Calculated properties

- In2Ag2GeO6 (C2/m): vdW-DF3-opt1 me* 0.40 m_0
- MgCdSn2P4 (I-4): DFT-LDA me* 0.09 m_0
- CaAlSiN3 (P21): r2SCAN+rVV10 me* 1.10 m_0
- ZnCa2AsSb (Cmc2_1): DFT-LDA me* 0.26 m_0
- CdCaO2 (R-3m): DFT-LDA me* 0.30 m_0
- HgBaF4 (P4/mmm): DFT (PBEsol) me* 0.51 m_0
- Ca4Cs4SbPAs2 (I4mm): r2SCAN meta-GGA me* 0.55 m_0
- HfCdN2 (I4_1/amd): r2SCAN meta-GGA me* 0.23 m_0
- Cu2ZnGeSeS3 (Cm): r2SCAN+rVV10 me* 0.14 m_0
- In2MgS4 (P-42m): LMBJ me* 0.31 m_0
- ZrSrSi2O7 (C2): optB88-vdW me* 2.50 m_0
- Ag2CaSiS3Se (P1): r2SCAN meta-GGA me* 0.27 m_0
- TaYO4 (I4_1/amd): DFT (PBEsol) me* 0.60 m_0
- Y2Se3 (C2/m): mBJ (remark: doubtful) me* 0.47 m_0
- MnCs2Cl5Br (I4mm): DFT (PBEsol) (remark: doubtful) me* 0.98 m_0
- Ca2SeH2 (I4/mmm): r2SCAN-L me* 0.52 m_0
- HgCs2IBr3 (Immm): mBEEF me* 0.55 m_0
- SrN3Br (P2_1/m): vdW-DF-cx me* 1.35 m_0
- Al7P2As3Sb2 (R3m): DFT (PBEsol) (remark: doubtful: the gap is so narrow that the bands may be inverted) me* 0.33 m_0
- Li3AsSe4 (P-43m): r2SCAN meta-GGA me* 0.30 m_0
- Ca2SiSe4 (Ama2): EV93 me* 0.55 m_0
- Al2Ga3InP2As4 (P1): DFT-LDA me* 0.08 m_0
- Ag6SrF8 (R-3): r2SCAN-L me* 0.71 m_0
- HfZrTiS6 (Cm): TASK (remark: doubtful) me* 0.86 m_0